Simulation summary

SrAgCuGe2 (space group I-4m2), Al_Ge center, x_Al = 25%
functional: OFR2
electronic density of states near the Fermi level (within about 0.4 eV): 0.347 states/eV per atom

BaLaAu2Zn2 (space group P-3m1), Ga substituting for Zn, 25% Ga
functional: r2SCAN meta-GGA
cell length a: 4.636 Å
unit-cell parameter c: 8.306 Å
average distance from the dopant site to its 3 nearest neighbors: 2.677 Å
change in average atomic volume: 0.439 %